First-principles data

r2SCAN+rVV10 run on orthorhombic (Pca2_1) Hf0.5Zr0.5O2(001) ferroelectric capacitor with Pt(111) electrodes at zero bias, 8 cation planes thick, ordered alloy, fcc Pt strained to fit the film, abrupt single-domain model, polarization counted from cubic fluorite, at the interface that the polarization points away from (remark: not checked against measurements; the electrode is strained by up to 5.7%; an electrode reconstructed) finished: areal density of Hf(film)–Pt(electrode) contacts = 11.4 per nm², smallest interatomic separation between film-side Hf and electrode-side Pt = 3.46 Å, mean separation of film Hf and electrode Pt atoms in contact across the interface = 3.54 Å